{"formula": "the reaction Ru(EtCp)(dmpd)(g) + 14 O2(g) → Ru(s) + 14 CO2(g) + 10 H2(g)", "case": "dmpd: 2,4-dimethylpentadienyl", "xc": "RPBE//rev-vdW-DF2", "remark": "this method missed its lab check, putting depositions too far uphill", "reaction energy (electronic) [eV]": -53.98, "ΔG_rxn (200 °C, each gas at 1 bar) [eV]": -60.31, "ΔG_rxn (300 °C, each gas at 1 bar) [eV]": -61.33, "ΔG_rxn (400 °C, each gas at 1 bar) [eV]": -62.38}
{"formula": "reaction MoH2Cp2(g) + 4/3 (CH3)2NNH2(g) → Mo(s) + 2 cyclo[CH2CH2CH2CHCH](g) + 4/3 CH3NCH2(g) + 2/3 N2(g)", "xc": "optB88-vdW//rev-vdW-DF2", "remark": "this method missed its lab check, putting depositions too far uphill", "reaction energy (electronic) [eV]": -1.59, "ΔG_rxn (200 °C, each gas at 1 bar) [eV]": -2.97, "ΔG_rxn (300 °C, each gas at 1 bar) [eV]": -3.26, "ΔG_rxn (400 °C, each gas at 1 bar) [eV]": -3.54}
{"formula": "reaction Rh(C2H4)2Cp(g) + 9/2 N2H4(g) → Rh(s) + 9 HCN(g) + 11 H2(g)", "xc": "rev-vdW-DF2", "remark": "this method missed its lab check, putting depositions too far uphill", "reaction energy (electronic) [eV]": 9.96, "ΔG_rxn (200 °C, each gas at 1 bar) [eV]": -2.53, "ΔG_rxn (300 °C, each gas at 1 bar) [eV]": -4.52, "ΔG_rxn (400 °C, each gas at 1 bar) [eV]": -6.55}